Calculated properties

Compound & Symmetry & Method & Result \\
\hline
Li2SnO3 & Cmmm & HSE06+BSE & E_b^exc of the direct-exciton ground state 0.515 eV; lowest bright exciton energy 3.992 eV; RI at 589 nm (incl. excitons) 1.897 \\
CdO (cadmium(II) oxide) & P63/mmc & r2SCAN+D3(BJ) & energy difference ΔE vs. the rock salt (B1) structure 70.69 meV/atom \\